{"compound": "the reaction (EtCp)* + O* → cyclo[C(CHCH3)CHCHCHCH]* + OH* on Ir(111)", "method": "r2SCAN+rVV10//rev-vdW-DF2", "remark": "not checked against measurements", "reaction energy at infinite separation of the adsorbed species [eV]": -0.40}
{"compound": "rutile-type TiO2 with 1 substitutional La on the Ti sublattice and 1 interstitial H per 8-formula-unit cell", "system": "most stable of the configurations tested, unstressed P1 structure, axes as in ideal rutile with a ≤ b", "method": "DFT (PBEsol)", "remark": "not checked against measurements; the rutile cell is partly reconstructed", "unit-cell edge length a [angstrom]": 4.938, "unit cell parameter b [angstrom]": 5.009, "c-axis length [angstrom]": 2.965, "formula-unit volume [Å³]": 36.13, "largest deviation of α, β or γ from 90° [°]": 9.8}
{"compound": "unimolecular gas-phase decomposition of IrH(CO)2 to IrH(CO) + CO", "method": "r2SCAN-D4//ωB97X-D3(BJ)", "remark": "not checked against measurements", "bond dissociation energy at 0 K [eV]": 2.37}
{"compound": "AlN(0001) fully covered by NH2 and NH3 in a 3:1 ratio, one per top Al site", "system": "reaction N-H* + Ru(acac)3 → N-Ru(acac)2* + Hacac (Ru(acac)3 = tris(acetylacetonato)ruthenium), A = 1.00 nm² per cell", "method": "HSE06-D3(BJ)//r2SCAN+rVV10", "remark": "r2SCAN+rVV10 missed its lab check on barriers; a higher saddle may lie on the way; crowded by its periodic images; the polar slab has an unscreened field", "surface reaction barrier starting from the adsorbed state [eV]": 1.44, "transition-state energy relative to the separated reactants [eV]": 0.50}
{"compound": "zinc-blende ZnSe", "system": "B_i, chemical potentials referenced to the elemental phases", "method": "rev-vdW-DF2 with HSE06 band edges", "remark": "a lower state may be missing; not checked against measurements", "ΔHf (EF = E_VBM + Eg/2) [eV]": 3.65, "stable charge state q at midgap EF [e]": 1}
{"compound": "bare TiN(100) surface", "system": "MoF6 adsorbed on a full inhibitor layer of butanethiol (bound by BuSH → C4H9S* + ½ H2; 5.6 per nm²), less one molecule per cell,, A = 1.78 nm² per cell", "method": "transition-state theory on optB88-vdW//r2SCAN+rVV10", "remark": "not checked against measurements; it binds more strongly between the inhibitors; the adsorbed precursor is ionized, so this holds only at about one per cell; the reference layer relaxed to a lower form; with estimated vibrations", "kB T² d ln k_des/dT for molecular desorption at 400 °C [eV]": 0.98, "log10 of the rate coefficient for molecular desorption in s⁻¹ at 250 °C": 5.9, "log10 of the rate coefficient for molecular desorption in s⁻¹ at 400 °C": 8.0, "log10 of the rate coefficient for molecular desorption in s⁻¹ at 550 °C": 9.3}
{"compound": "bare RuAl(110) surface", "system": "C atom (bonded to 3 H and N; one of 2 alike) of intact adsorbed HNMe2, adsorbed at a surface density of 1.00 × 10¹⁴ per cm²", "method": "PBEsol ΔSCF on r2SCAN+rVV10 geometries", "remark": "not checked against measurements", "core-level C 1s binding-energy shift (relative to C bonded to 3 H and N in gaseous HNMe2, after adding the adsorbate-free surface's work function) [eV]": -0.87}
{"compound": "one K atom on suspended single-layer 1T-PtS2 with a closest-spaced pair of V_S, one per face", "system": "transition-state structure for through-plane migration across the sheet", "method": "r2SCAN+rVV10", "E_def of the sheet [eV]": 3.33}
{"compound": "gas-phase dissociation Al(OMe)3⁺ (rearranged) → Al(OMe)2⁺ + OCH3", "method": "ωB97M-V//ωB97X-D3(BJ)", "remark": "not checked against measurements", "ΔE_diss(0 K) [eV]": 2.62}
{"compound": "CH2CCH2/Mo(321) adsorption system", "method": "RPBE//rev-vdW-DF2", "remark": "the same calculation in rev-vdW-DF2 missed its lab check", "E_ads (negative if bound) [eV]": -1.86, "formation energy with CH4(g) and H2(g) as reference states [eV]": 2.98}
{"compound": "MoSi2", "space_group": "#139", "system": "C11b structure, uniaxial tension along [110], all other stress components relaxed", "method": "DFT (r2SCAN)", "remark": "past the first instability in r2SCAN", "transverse strain along [001] at 12.5% tensile strain [%]": -1.1, "transverse strain along [001] at 15% tensile strain [%]": -1.2, "transverse strain along [001] at 17.5% tensile strain [%]": -1.3, "transverse strain along [001] at 20% tensile strain [%]": -1.4, "transverse strain along [001] at 22.5% tensile strain [%]": -1.5, "transverse strain along [001] at 25% tensile strain [%]": -1.5}
{"compound": "a-SiOCN (11 at.% H, Si40O40N18C10H14 supercell)", "system": "reaction Si-N + H2 → Si-H + H-N of one molecule with one Si-N bond, for one typical Si–N bond of length 1.71 Å, Si bound to 1 O and 3 N, departing N bound to 3 Si, Si–N–Si angles of 117° and 135° to this bond", "method": "r2SCAN on r2SCAN+rVV10 geometries", "remark": "the same calculation in r2SCAN+rVV10 missed its lab check on reaction energies; the glass is a bond-switching model; the attacked bond doesn't fully break", "energy of reaction from the separated gas molecule and glass, negative when energetically favored [eV]": 2.16}
{"compound": "α-cristobalite SiO2(101) with 4.9 single silanols per nm²", "system": "reaction Zr-O-H* + HfCl4 → Zr-O-HfCl3* + HCl (next cycle's ligand exchange; following O-H* + ZrCl4 → O-ZrCl3* + HCl and then O-ZrCl3* + H2O → O-ZrCl2(OH)* + HCl and then O-ZrCl2(OH)* + H2O → O-ZrCl(OH)2* + HCl and then O-ZrCl(OH)2* + H2O → O-Zr(OH)3* + HCl; the grafted Zr is bonded to one O and one OH of the surface), 1.63 nm² cell", "method": "transition-state theory on RPBE//r2SCAN+rVV10", "remark": "r2SCAN+rVV10 missed its lab check on barriers; a lower path may exist; the products lie above the transition state", "log10(rate/s⁻¹) per free site from the gas at 1 Torr, 400 °C": -3.5, "log10 of the rate constant in s⁻¹ from the adsorbed state at 100 °C": -0.6, "log10 of the rate constant in s⁻¹ from the adsorbed state at 200 °C": 2.3, "log10 of the rate constant in s⁻¹ from the adsorbed state at 300 °C": 4.2, "log10 of the rate constant in s⁻¹ from the adsorbed state at 400 °C": 5.5}
{"compound": "amorphous HfO2 with 6.7×10¹⁴ OH/cm²", "system": "reaction O-H* + Hf(MeCp)2Me(OMe) → O-Hf(MeCp)2(OMe)* + CH4 (Hf(MeCp)2Me(OMe) = methoxo(methyl)bis(methylcyclopentadienyl)hafnium) at a full inhibitor layer of (dimethylamino)trimethylsilane (bound by SiMe3(NMe2) + H* → SiC3H9* + C2H7N; 2.5 per nm²), less one molecule per cell,, A = 1.19 nm² per cell", "method": "HSE06-D3(BJ)//r2SCAN+rVV10", "remark": "not checked against measurements; a spectator ligand has slipped on or left its metal; an unconfirmed saddle; one patch of a glass that a learned potential made", "transition-state energy relative to the separated reactants [eV]": 0.28, "surface reaction barrier starting from the adsorbed state [eV]": 1.67, "ΔETS = ETS(with inhibitor) − ETS(without inhibitor), best site on each surface [eV]": 0.95}
{"compound": "amorphous In-Ga-Zn oxide (In:Ga:Zn = 3:1:2)", "system": "O atom (bonded to 4 In; to 3 In without the defect; 2.58 Å from the defect) at an O vacancy holding one H (charge +1; as H on metal; the missing O was bonded to 3 In; nearest metals In at 2.0 Å, In at 2.0 Å, In at 2.2 Å, Ga at 3.5 Å and Zn at 3.7 Å)", "method": "HSE06 on r2SCAN geometries", "remark": "such values missed their lab check; a learned potential made the glass", "C_Q (e²qQ/h) of ¹⁷O [MHz]": 3.02}
{"compound": "Sc on the Ga site at the 180° domain boundary on the (21-30) plane in wurtzite GaN", "system": "IDB*, kink density 1 per 2.5 cells, wall displacement via kink migration, charge 0, wall coverage one defect per 87 Å²", "method": "HSE06 on r2SCAN+rVV10 geometries", "remark": "not checked against measurements", "binding energy of the defect to the domain wall, positive for attraction [eV]": 0.113, "magnitude of the energy change of the defect from one domain to the other [eV]": 0.000}